crystal, space group, method, remark, energy of mixing from ZrTi2N4 and ZrV2N4 in the Cmcm structure [meV/atom]
Zr2Ti3VN8, "Cm, No. 8", PET-OMat-S (machine-learned potential), doubtful: the cell and its end members may not have kept one structure, -6.247
Zr2TiV3N8, "Cm, No. 8", DFT-PBEsol, doubtful: the cell and its end members may not have kept one structure, -2.888